CaVSi (space group P4/nmm, #129); DFT (PBEsol); mean density of states in a window of roughly ±0.2 eV centred on EF 0.689 states/eV per atom
LiHgSn (space group P6_3/mmc, #194); DFT (r2SCAN); mean density of states in a window of roughly ±0.2 eV centred on EF 0.446 states/eV per atom
Sr2TiCoO6 (space group P4/mmm, #123), +4.5% strain along [001], no Poisson relaxation; DFT (PBEsol); mean density of states in a window of roughly ±0.2 eV centred on EF 0.518 states/eV per atom; spin polarisation of the electronic states near the Fermi level -89.27 %; uniaxial stress (tension positive) 10.35 GPa
Ni2Pt2GeSi3 (space group Pm), -0.8% uniaxial strain along [010]; DFT (PBE) (remark: doubtful: the k-mesh, or the interpolation on it, may be too coarse); mean density of states in a window of roughly ±0.2 eV centred on EF 0.298 states/eV per atom
ScVSi2S2 (space group P4mm, #99); revTPSS; mean density of states in a window of roughly ±0.2 eV centred on EF 0.461 states/eV per atom
Au2PCl (space group R3m, #160); DFT (r2SCAN); mean density of states in a window of roughly ±0.2 eV centred on EF 0.274 states/eV per atom; mean Fermi speed 6.182 10⁵ m/s
V4O (space group Pm-3m, #221), fixed V4N cell; DFT (r2SCAN); mean density of states in a window of roughly ±0.2 eV centred on EF 1.203 states/eV per atom
Ti3Al5 (space group Pmmm, #47), [100] axis strained uniaxially by +1%; DFT (PBEsol); mean density of states in a window of roughly ±0.2 eV centred on EF 0.593 states/eV per atom; energy difference ΔE with respect to the unstrained lattice 0.717 meV per atom; uniaxial stress (tension positive) 1.595 GPa
HfTi3N4 (space group R-3m), +1% uniaxial strain along [0001]; optB86b-vdW; mean density of states in a window of roughly ±0.2 eV centred on EF 0.390 states/eV per atom
Mn2CoNi (space group Pmmm, #47); DFT (PBEsol) (remark: not the ground state); mean density of states in a window of roughly ±0.2 eV centred on EF 1.367 states/eV per atom; spin polarisation of the electronic states near the Fermi level 38.49 %; maximum spin magnetic moment on a single atom 1.064 Bohr magnetons
AgGaSe2 (space group P3m1, #156); DFT (PBE); mean density of states in a window of roughly ±0.2 eV centred on EF 0.257 states/eV per atom
LiGaSSe (space group P3m1), -1% biaxial strain in the (0001) plane; PBE+D3(BJ); mean density of states in a window of roughly ±0.2 eV centred on EF 0.201 states/eV per atom; energy difference ΔE with respect to the unstrained lattice 1.214 meV per atom; average in-plane stress (σxx + σyy)/2 (tensile > 0) -0.757 GPa
FePdB2 (space group Amm2, #38); PW91; mean density of states in a window of roughly ±0.2 eV centred on EF 0.391 states/eV per atom; mean Fermi speed 3.637 10⁵ m/s; spin polarisation of the electronic states near the Fermi level -13.02 %; maximum spin magnetic moment on a single atom 1.502 Bohr magnetons
Sn5GeSi4 (space group R3m, #160); DFT (PBEsol); mean density of states in a window of roughly ±0.2 eV centred on EF 0.188 states/eV per atom
Sr2ZrRuO6 (space group I4/m, #87), -4.5% biaxial (001) strain at constant perpendicular cell length; r2SCAN+rVV10 (remark: doubtful: the average over energy may be far from the value at the Fermi level itself, and can even change the other way); mean density of states in a window of roughly ±0.2 eV centred on EF 0.260 states/eV per atom
PtNiGe2 (space group P21/m), -1% biaxial strain in the (001) plane; DFT (PBE); mean density of states in a window of roughly ±0.2 eV centred on EF 0.390 states/eV per atom; energy difference ΔE with respect to the unstrained lattice 2.182 meV per atom; average in-plane stress (σxx + σyy)/2 (tensile > 0) -2.155 GPa
Cu2TeSe (space group P-6m2, #187), under biaxial strain of -3% in the (0001) plane; RPBE+D3; mean density of states in a window of roughly ±0.2 eV centred on EF 0.616 states/eV per atom; energy difference ΔE with respect to the unstrained lattice 5.109 meV per atom; average in-plane stress (σxx + σyy)/2 (tensile > 0) -1.225 GPa
NbSe2, sheet, in-plane strain: -0.75%, biaxial; DFT (LDA); mean density of states in a window of roughly ±0.2 eV centred on EF 0.868 states/eV per atom; energy difference ΔE with respect to the unstrained lattice 1.760 meV per atom; mean normal membrane stress (tension positive) -0.999 N/m
La3Au (space group P63/mmc); DFT (PBEsol); mean density of states in a window of roughly ±0.2 eV centred on EF 1.246 states/eV per atom
SrCo2ZrO6 (space group P4/mmm, #123), at 6 GPa; DFT (PBE) (remark: doubtful); mean density of states in a window of roughly ±0.2 eV centred on EF 0.332 states/eV per atom
TaIrCo2 (space group P4/mmm), at 15 GPa; r2SCAN+rVV10; mean density of states in a window of roughly ±0.2 eV centred on EF 0.586 states/eV per atom; mean Fermi speed 3.699 10⁵ m/s
NiAs-type TiAs (space group P6_3/mmc, #194), under biaxial strain of +0.8% in the (0001) plane; DFT (PBEsol); mean density of states in a window of roughly ±0.2 eV centred on EF 0.787 states/eV per atom; mean Fermi speed 3.028 10⁵ m/s; energy difference ΔE with respect to the unstrained lattice 0.475 meV per atom; average in-plane stress (σxx + σyy)/2 (tensile > 0) 1.173 GPa
W2MoSi6 (space group C2/m), -1.5% biaxial strain in the (001) plane; DFT (PBEsol); mean density of states in a window of roughly ±0.2 eV centred on EF 0.089 states/eV per atom
HfSnSe2Te2 (space group Pm), -1.2% biaxial strain in the (100) plane; rev-vdW-DF2; mean density of states in a window of roughly ±0.2 eV centred on EF 0.254 states/eV per atom; energy difference ΔE with respect to the unstrained lattice 2.120 meV per atom; average in-plane stress (σxx + σyy)/2 (tensile > 0) -0.977 GPa